Task: estimate the r2SCAN result for CoFeTaTiAs₂ (Pmm2).
Answer: modulus of rigidity (G) 104 GPa and Young modulus 265 GPa

Q: What does r2SCAN give for the (104) surface of V6ReFe (I4/mmm)?
A: The surface formation energy is 3.07 J m-2.

Task: estimate the r2SCAN result for the (311) surface of Os₂Ti₄O (Fd3̄m).
Answer: surface formation energy 2.45 J m-2

Task: estimate the r2SCAN result for Al₆Fe₆Ca (Immm).
Answer: crystallographic density Dx 4.83 g/cm3, ΔE vs. competing phases 31 meV per atom, atomization energy per atom 4.21 eV per atom and Fermi-level density of states 0.45 per eV per atom

Task: estimate the r2SCAN+rVV10 result for Mg₃La₂Li₉As₇ (P6̄).
Answer: modulus of rigidity (G) 34 GPa and Young modulus 84 GPa

Q: What does r2SCAN give for MoZr₂O₇ (P2₁/c)?
A: The crystallographic density Dx is 5.41 g/cm3, the ΔE vs. competing phases is 69 meV per atom and the atomization energy per atom is 6.70 eV per atom.

Task: estimate the r2SCAN result for PbPt₂Y₂Sm₃ (Cmcm) (remark: 4f moments left out).
Answer: highest magnetic moment on any atom 0.04 Bohr magnetons, saturation magnetization 0.02 T and magnitude of the spin polarization at the Fermi level 5 %

Q: What does r2SCAN give for the (110) surface of NbGe (P2₁3)?
A: The surface formation energy is 1.67 J m-2.